{"formula": "MoO2Br2(a) → MoO2Br(a) + Br(a) on the Mo(110) surface with a preadsorbed oxygen density of 10.7 atoms/nm²", "case": "1.12 nm² cell", "xc": "harmonic transition-state theory on rev-vdW-DF2", "remark": "this method missed its lab check on clean surfaces' barriers; the layer rearranges into a higher form than its reference, and a lower one may exist; the layer has a lower arrangement that the search missed; the barrier may be too high, as the path starts above the reactants' lowest state", "log10 of the backward rate constant in site⁻¹ s⁻¹ at 300 °C and unit coverages": 1.5}
{"formula": "formation of SiH3SiH* and SiH3* from SiH3SiHSiH3* on (10-11)-oriented hexagonal MoSi2 with a terminating Si layer", "xc": "harmonic transition-state theory on optB88-vdW//rev-vdW-DF2", "remark": "the same calculation in rev-vdW-DF2 missed its lab check on barriers; the surface itself rearranges; a lower path, on which other bonds change too, may exist; the barrier may be far too high, as the path may not begin at the reactant's lowest pose", "log10 of the backward rate constant in site⁻¹ s⁻¹ at 300 °C and unit coverages": 4.1}
{"formula": "Rh(C2H5)F5* → Rh(C2H4)F5* + H* on Al/Rh-terminated RhAl(110)", "xc": "harmonic transition-state theory on rev-vdW-DF2", "remark": "this method missed its lab check on barriers; only an estimate, as no saddle converged; a reactant or product has no intact minimum", "log10 of the backward rate constant in site⁻¹ s⁻¹ at 300 °C and unit coverages": 4.3}
{"formula": "reaction TiCp2* → Ti(Cp)* + (Cp)* on Si-terminated C54-TiSi2(111)", "xc": "harmonic transition-state theory on r²SCAN+rVV10//rev-vdW-DF2", "remark": "the same calculation in rev-vdW-DF2 missed its lab check on barriers; the surface itself rearranges; DFT didn't follow the whole path", "log10 of the backward rate constant in site⁻¹ s⁻¹ at 300 °C and unit coverages": -1.5}
{"formula": "reaction Ru(tmm)(CO)3* + O* → Ru(CH2C(CH)CH2)(CO)3* + OH* on Ru(0001)", "case": "tmm: trimethylenemethane", "xc": "harmonic transition-state theory on optB88-vdW//rev-vdW-DF2", "remark": "the same calculation in rev-vdW-DF2 missed its lab check on barriers; a ligand is bound by another atom than usual", "log10 of the backward rate constant in site⁻¹ s⁻¹ at 300 °C and unit coverages": -1.2}
{"formula": "the reaction CHC(C)O* → CCO* + CH* on Rh(211) precovered with 16.9 O per nm²", "case": "1.07 nm² cell", "xc": "harmonic transition-state theory on rev-vdW-DF2", "remark": "this method missed its lab check on clean surfaces' barriers; the surface itself rearranges; an adsorbed state may be short-lived; the layer rearranges into a lower form than its reference; the layer has a lower arrangement that the search missed; the layer rearranges into a higher form than its reference, and a lower one may exist; may include a further rebuilding of the surface; the layer is metastable", "log10 of the backward rate constant in site⁻¹ s⁻¹ at 300 °C and unit coverages": -0.5}
{"formula": "reaction Al(CH3CH(CH2)CH3)2(Cp)* → Al(CH3CH(CH2)CH3)(Cp)* + CH3CH(CH2)CH3* on Al-terminated Al3Ti(110)", "xc": "harmonic transition-state theory on RPBE//rev-vdW-DF2", "remark": "the path may rise further; only an estimate, as no saddle converged", "log10 of the backward rate constant in site⁻¹ s⁻¹ at 300 °C and unit coverages": 0.9, "base-10 logarithm of the reactive sticking coefficient at 300 °C": -17.9}
{"formula": "Mo(NH2)Br2*-to-Mo(HBr)(NH)Br* conversion on Mo/N-terminated beta-Mo2N(001)", "xc": "harmonic transition-state theory on rev-vdW-DF2", "remark": "this method missed its lab check on barriers; the program warned about an electronic state; only an estimate, as no saddle converged", "log10 k_b(300 °C) in s⁻¹, backward reaction": 9.2}
{"formula": "the reaction Pt(cyclo[CH2CH2CHCHCH2CHCHCH])(CH3)2* → Pt(CH3)2* + cyclo[CH2CH2CHCHCH2CHCHCH]* on Si-terminated PtSi(011) (axes b < a < c)", "xc": "harmonic transition-state theory on rev-vdW-DF2", "remark": "this method missed its lab check on barriers; a pose with a barely broken bond is lower; the surface itself rearranges; the saddle is mainly another motion than the bond's breaking", "log10 of the backward rate constant in site⁻¹ s⁻¹ at 300 °C and unit coverages": -4.1}
{"formula": "reaction C2H4* → 2 CH2* on Al-terminated γ-TiAl(110)", "xc": "harmonic transition-state theory on RPBE//rev-vdW-DF2", "log10 of the backward rate constant in site⁻¹ s⁻¹ at 300 °C and unit coverages": -3.5, "base-10 logarithm of the reactive sticking coefficient at 300 °C": -16.0}
{"formula": "CCCC(a) → 2 C2(a) over the Al/Co-terminated CoAl(110) facet", "xc": "harmonic transition-state theory on r²SCAN+rVV10//rev-vdW-DF2", "remark": "the same calculation in rev-vdW-DF2 missed its lab check on barriers; the program warned about an electronic state; the energy of spin polarization is rev-vdW-DF2's; the slab's lower magnetic state isn't used", "log10 of the backward rate constant in site⁻¹ s⁻¹ at 300 °C and unit coverages": 1.1}
{"formula": "NiF* → Ni* + F* on NiSi(111) (Ni/Si termination)", "xc": "harmonic transition-state theory on r²SCAN+rVV10//rev-vdW-DF2", "remark": "the same calculation in rev-vdW-DF2 missed its lab check on barriers; no saddle was found on the path", "log10 of the backward rate constant in site⁻¹ s⁻¹ at 300 °C and unit coverages": 3.8}